the study of adsorption in HSE06+D4 (starting from r2SCAN+rVV10's structures) run on Cs2SeS(110) (Imm2) finished: adsorption energy of CO by HSE06+D4 = -1.26 eV
r2SCAN+rVV10 run on wurtzite-derived MoZn3N4 finished: formation energy = -0.39 eV/atom
HSE06 hybrid DFT run on Ra5Ga6O14 (Cmc21) finished: calculated least direct gap = 4.15 eV, calculated band gap with spin-orbit coupling = 3.94 eV, density = 6.90 g/cm³, energy above competing phases = 66 meV/atom
r2SCAN meta-GGA run on AlCoFe6(112) (P4/mmm) finished: work function = 4.82 eV